DFT results

monoclinic NbMoS3Se (space group #8), 2D form, 1 layer
functional: TM
remark: doubtful: it includes the strain energy of another functional's geometry
formation energy: -1.0 eV/atom

tetragonal intermetallic Mg2RhAu (space group #123), neutral magnesium on the rhodium site, 32-atom cell
functional: DFT-HSE06
density of states within about 0.4 eV of the Fermi level: 0.241 states/eV per atom

FrAsSe3 (space group P21), (100) surface, 19.8 Å film
functional: DFT-r2SCAN
mean distance to the nearest neighbour: 2.590 Å
distance between the film's outermost nuclei: 19.09 Å
shortest distance between two atoms: 2.241 Å

Pt2NiAg (space group R-3m), (11-20) surface, 6.8 Å film
functional: DFT-PBEsol
surface energy: 2.0 J/m2

Hf4Ir3RhCo4Ga4 (space group P-43m)
functional: DFT-PBEsol
density: 13.75 g/cm³
mean distance to the nearest neighbour: 2.650 Å
lattice constant a: 6.130 Å
mean distance from Rh to its 8 nearest neighbours: 2.645 Å
mean distance from Ir to its 8 nearest neighbours: 2.658 Å

monoclinic ordered FrBr0.4I0.6(110) slab (space group #12), 10.1 Å film
functional: DFT-HSE06
ionization energy: 5.8 eV

monoclinic GeSi4C2 (space group #8), substitutional arsenic impurity at the silicon site (site 5 of 8), 1 in 24
functional: DFT-HSE06
density of states within about 0.4 eV of the Fermi level: 0.143 states/eV per atom

Heusler VNi2Ga(110) slab, 4.0 Å film
functional: DFT (LDA)
remark: doubtful: it includes the strain energy of another functional's geometry
surface energy: 2.3 J/m2

monoclinic tin platinum oxide (SnPt2O6) (space group #12), 2D form, 1 layer
functional: r2SCAN+D3(BJ)
calculated smallest direct gap: 2.443 eV

tetragonal intermetallic TaRh(001) slab (space group #129), 11.9 Å film
functional: DFT-PBEsol
density of states within about 0.2 eV of the Fermi level: 1.079 states/eV per atom

cubic intermetallic MgScZrIr(110) slab (space group #216), 4.7 Å film
functional: r2SCAN+D3(BJ)-ATM
surface energy: 1.5 J/m2

monoclinic intermetallic Pt2Pd2Sn(001) slab (space group #12), 13.3 Å film
functional: r2SCAN+SOC
remark: doubtful: it includes the strain energy of another functional's geometry
surface energy: 1.9 J/m2